Crystal  Space group  Functional  Result
intermetallic Hf5Co4Rh  P4/mmm  r2SCAN  DOS at E_F with SOC 0.45 per eV per atom; cohesive energy including spin-orbit coupling 5.90 eV atom⁻¹
Pt6InSn  P4/mmm  r2SCAN  DOS at E_F with SOC 0.45 per eV per atom
Sc4RuIr2  R-3m  r2SCAN  DOS at E_F with SOC 0.51 per eV per atom; cohesive energy including spin-orbit coupling 5.82 eV atom⁻¹
intermetallic La3Ir3Ga8  Immm  r2SCAN  DOS at E_F with SOC 0.53 per eV per atom
lanthanum platinum aluminum germanide LaPtAl4Ge2  R-3m  r2SCAN  DOS at E_F with SOC 0.19 per eV per atom
intermetallic VRuBi  P4/nmm  r²SCAN+rVV10  DOS at E_F with SOC 0.50 per eV per atom
intermetallic BaRuSn4  I4/mcm  r2SCAN  DOS at E_F with SOC 0.22 per eV per atom
actinium carbide AcC2  I4/mmm  r2SCAN  DOS at E_F with SOC 0.32 per eV per atom
intermetallic Mg14ZnBi  Amm2  r2SCAN  DOS at E_F with SOC 0.37 per eV per atom
InY4AsTe2  P2/m  r²SCAN+rVV10  DOS at E_F with SOC 0.24 per eV per atom
Zr2NbSn  P4/mmm  r2SCAN  DOS at E_F with SOC 0.72 per eV per atom
intermetallic MnPd14Au  P4/mmm  r2SCAN  DOS at E_F with SOC 1.20 per eV per atom
K3Po2S  P-62m  r²SCAN+rVV10  DOS at E_F with SOC 0.28 per eV per atom
strontium platinum gallium silicide SrPtGa2Si  Imm2  r2SCAN  DOS at E_F with SOC 0.32 per eV per atom
intermetallic PdAuZn  I4mm  r2SCAN  DOS at E_F with SOC 0.32 per eV per atom
intermetallic Mg2TaPt9  P4/mmm  r2SCAN  DOS at E_F with SOC 0.71 per eV per atom; cohesive energy including spin-orbit coupling 5.46 eV atom⁻¹
intermetallic Ca3Au8Bi  P3m1  r2SCAN  DOS at E_F with SOC 0.34 per eV per atom
La2C2Te  C2/c  r2SCAN  DOS at E_F with SOC 0.17 per eV per atom
Sc6Sb2Te3Se  C2/m  r2SCAN  DOS at E_F with SOC 0.48 per eV per atom
intermetallic La2Pd3InSn4  P-4m2  r2SCAN  DOS at E_F with SOC 0.36 per eV per atom
silver gold germanide Ag3Au6Ge  P21/m  r2SCAN  DOS at E_F with SOC 0.31 per eV per atom
intermetallic NiPdPtCu  I-4m2  r2SCAN  DOS at E_F with SOC 0.66 per eV per atom
intermetallic NiSn2  P-1  r2SCAN  DOS at E_F with SOC 0.48 per eV per atom
intermetallic WMoSn  I4/mmm  r2SCAN  DOS at E_F with SOC 0.26 per eV per atom
intermetallic Fe3Sn  I4/mmm  r2SCAN  DOS at E_F with SOC 0.59 per eV per atom
potassium magnesium plutonium chloride KMgPu2Cl8  P2/m  r²SCAN+rVV10  DOS at E_F with SOC 0.63 per eV per atom
intermetallic AgAu6Ga  Amm2  r2SCAN  DOS at E_F with SOC 0.27 per eV per atom
strontium tin silicide Sr3Sn2Si2  Immm  r2SCAN  DOS at E_F with SOC 0.51 per eV per atom
intermetallic Cu3Au8  C2/m  r2SCAN  DOS at E_F with SOC 0.30 per eV per atom
rubidium potassium mercury oxide Rb2K6Hg3O  C2/m  r2SCAN  DOS at E_F with SOC 0.60 per eV per atom
YMn6Sn4Ge2  P6/mmm  r2SCAN  DOS at E_F with SOC 0.52 per eV per atom
Th2PaN3  C2/m  r2SCAN  DOS at E_F with SOC 0.45 per eV per atom